Computed values

K2LaO6I in Fm-3m by HSE06 → theoretical max. energy gap near EF 4.500 eV, theoretical E_LUMO − E_HOMO 4.500 eV
monoclinic In₄Ga₄SSe₇ in Cm, neutral antisite S on the In sublattice (site 3 of 4), 48-atom cell by HSE06+D3(BJ) → theoretical max. energy gap near EF 0.809 eV, theoretical E_LUMO − E_HOMO 0.336 eV, net μ_spin per cell 1 Bohr magnetons, largest on-site spin moment 0.548 Bohr magnetons
tetragonal CdSb₂ in I4₁22 by HSE06 → theoretical max. energy gap near EF 0.393 eV, theoretical E_LUMO − E_HOMO 0.393 eV
orthorhombic Mg₂MnO₃ in Immm by HSE06 → theoretical max. energy gap near EF 3.817 eV, theoretical E_LUMO − E_HOMO 3.817 eV, largest on-site spin moment 4.364 Bohr magnetons
orthorhombic MgCd₃SeTe₃ in Amm2, substitutional Sb on the Se site, 1 in 4 by HSE06 → theoretical max. energy gap near EF 1.333 eV, theoretical E_LUMO − E_HOMO 0.000 eV
monoclinic ordered In₀.₇₅Ga₀.₂₅N in Cm by r2SCAN → theoretical max. energy gap near EF 0.335 eV, theoretical E_LUMO − E_HOMO 0.335 eV
trigonal Ge₂As₂Te₅ in P3̄m1, substitutional Lu on the Te site (next to 3 As), 5% Lu by HSE06 → theoretical max. energy gap near EF 0.305 eV, theoretical E_LUMO − E_HOMO 0.000 eV
orthorhombic B₄PAsSb₂ in Pmm2, neutral antisite P on the Sb sublattice (site 1 of 2), 64-atom cell by HSE06 → theoretical max. energy gap near EF 1.031 eV, theoretical E_LUMO − E_HOMO 1.031 eV
SnGe2Si4 in Imm2 by GW (G0W0 from r2SCAN) → theoretical max. energy gap near EF 0.536 eV, theoretical E_LUMO − E_HOMO 0.536 eV
Na2YInI6 in R3 by LDA → theoretical max. energy gap near EF 2.530 eV, theoretical E_LUMO − E_HOMO 2.530 eV
GaPSe4 in P-42c, Sb substituting for Se, 1 in 32 by DD-RSH-CAM (remark: doubtful) → theoretical max. energy gap near EF 1.330 eV
MgCd2Zn3Te6 in Cm, neutral Zn vacancy (site 3 of 3), 36-atom cell by HSE06 → theoretical max. energy gap near EF 1.920 eV, theoretical E_LUMO − E_HOMO 0.000 eV